First-principles data

(110) Cs2 F6 Rb1 Sc1 surface (No. 225), 6.6 Å thin film / HSE06 / ⟨d$_{NN}$⟩ 2.268 angstrom / height difference between the highest and lowest nuclei in the film 5.216 angstrom / shortest interatomic contact 1.973 angstrom
(110) Bi1 Ga2 P1 surface (No. 122), 10.4 Å thin film / r²SCAN / ⟨d$_{NN}$⟩ 2.445 angstrom / height difference between the highest and lowest nuclei in the film 9.013 angstrom / shortest interatomic contact 2.312 angstrom
(10$\bar{1}$0) Br2 Cs1 I1 surface (No. 166), 3.7 Å thin film / HSE06 (remark: doubtful: the cells may differ in a second way, such as a distortion that only some of them made, so their differences needn't come from the stated change) / ⟨d$_{NN}$⟩ 2.899 angstrom / shortest interatomic contact 2.642 angstrom
(11$\bar{2}$0) Mo1 Ta2 surface (No. 164), 9.1 Å thin film / r²SCAN / ⟨d$_{NN}$⟩ 2.709 angstrom / height difference between the highest and lowest nuclei in the film 6.990 angstrom / shortest interatomic contact 2.676 angstrom
(010) Bi1 In4 surface (No. 12), 7.0 Å thin film / GGA-PBEsol / ⟨d$_{NN}$⟩ 3.163 angstrom / height difference between the highest and lowest nuclei in the film 4.861 angstrom / shortest interatomic contact 3.115 angstrom
HgSnS (P21/m), (010) surface, 9.9 Å film / GGA-PBEsol / ⟨d$_{NN}$⟩ 2.661 angstrom / height difference between the highest and lowest nuclei in the film 7.901 angstrom / shortest interatomic contact 2.501 angstrom
(001) In2 Pd1 Sc1 surface (No. 63), 14.5 Å thin film / r²SCAN / ⟨d$_{NN}$⟩ 2.779 angstrom / height difference between the highest and lowest nuclei in the film 13.63 angstrom / shortest interatomic contact 2.675 angstrom
(110) Al5 Fe3 surface (No. 123), 4.1 Å thin film / r²SCAN / ⟨d$_{NN}$⟩ 2.518 angstrom / height difference between the highest and lowest nuclei in the film 2.998 angstrom / shortest interatomic contact 2.489 angstrom
Cu2 Ge1 Mn1 (No. 63) / r²SCAN / ⟨d$_{NN}$⟩ 2.580 angstrom / lattice parameter a 5.209 angstrom / unit-cell edge length c 4.210 angstrom / average distance d$_{avg}$ from Cu to the 12 nearest atoms 2.645 angstrom
(11$\bar{2}$0) Ag1 In1 Te2 surface (No. 156), 4.6 Å thin film / GGA-PBEsol / ⟨d$_{NN}$⟩ 2.687 angstrom / height difference between the highest and lowest nuclei in the film 3.198 angstrom / shortest interatomic contact 2.665 angstrom
(11$\bar{2}$0) C2 N1 Ta4 surface (No. 166), 7.8 Å thin film / r²SCAN / ⟨d$_{NN}$⟩ 2.127 angstrom / height difference between the highest and lowest nuclei in the film 6.308 angstrom / shortest interatomic contact 2.100 angstrom
Ta2WCo9 (P-3m1), (0001) surface, 12.4 Å film / GGA-PBEsol / ⟨d$_{NN}$⟩ 2.471 angstrom / height difference between the highest and lowest nuclei in the film 10.24 angstrom / shortest interatomic contact 2.423 angstrom
LaCoNiP2 (I-4m2), (100) surface, 3.8 Å film / r²SCAN / ⟨d$_{NN}$⟩ 2.251 angstrom / height difference between the highest and lowest nuclei in the film 4.123 angstrom / shortest interatomic contact 2.094 angstrom
(010) La6 P5 S1 surface (No. 12), 12.6 Å thin film / r²SCAN / ⟨d$_{NN}$⟩ 2.906 angstrom / height difference between the highest and lowest nuclei in the film 10.52 angstrom / shortest interatomic contact 2.842 angstrom
ZrTaC2 (P4/nmm), (101) surface, 9.1 Å film / r²SCAN / ⟨d$_{NN}$⟩ 2.148 angstrom / height difference between the highest and lowest nuclei in the film 8.265 angstrom / shortest interatomic contact 1.985 angstrom
(100) Au1 Cu5 surface (No. 65), 3.7 Å thin film / r²SCAN / ⟨d$_{NN}$⟩ 2.482 angstrom / height difference between the highest and lowest nuclei in the film 2.216 angstrom / shortest interatomic contact 2.425 angstrom
(110) In1 Ni1 Sb1 surface (No. 216), 10.9 Å thin film / r²SCAN / ⟨d$_{NN}$⟩ 2.618 angstrom / height difference between the highest and lowest nuclei in the film 9.006 angstrom / shortest interatomic contact 2.525 angstrom
VP4 (C2/m), (001) surface, 19.5 Å film / r²SCAN / ⟨d$_{NN}$⟩ 2.210 angstrom / height difference between the highest and lowest nuclei in the film 18.02 angstrom / shortest interatomic contact 2.074 angstrom
(110) Al1 Zr4 surface (No. 87), 14.9 Å thin film / r²SCAN / ⟨d$_{NN}$⟩ 3.016 angstrom / height difference between the highest and lowest nuclei in the film 13.63 angstrom / shortest interatomic contact 2.951 angstrom
ZnTe (P63mc), (10-10) surface, 7.4 Å film / r²SCAN / ⟨d$_{NN}$⟩ 2.557 angstrom / height difference between the highest and lowest nuclei in the film 6.690 angstrom / shortest interatomic contact 2.492 angstrom
Mg2 O3 Zn1, (001) thin film, slab thickness ca. 13 Å, Miller indices {100} in the underlying cubic lattice, Hg substitution at the outermost Zn positions / GGA-PBEsol / ⟨d$_{NN}$⟩ 2.125 angstrom / distance between the outermost atomic planes 11.68 angstrom / nearest-neighbour distance from a substitution site to the rest of the slab 2.170 angstrom
(0001) Mn2 Ni9 Pt1 surface (No. 164), 18.4 Å thin film / GGA-PBEsol / ⟨d$_{NN}$⟩ 2.478 angstrom / height difference between the highest and lowest nuclei in the film 16.55 angstrom / shortest interatomic contact 2.460 angstrom
(100) Ag2 Ca1 Sn1 surface (No. 59), 12.2 Å thin film / GGA-PBEsol / ⟨d$_{NN}$⟩ 2.929 angstrom / height difference between the highest and lowest nuclei in the film 9.996 angstrom / shortest interatomic contact 2.825 angstrom
(110) Co1 Fe2 Ni1 surface (No. 47), 6.1 Å thin film / GGA-PBEsol / ⟨d$_{NN}$⟩ 2.447 angstrom / height difference between the highest and lowest nuclei in the film 4.023 angstrom / shortest interatomic contact 2.443 angstrom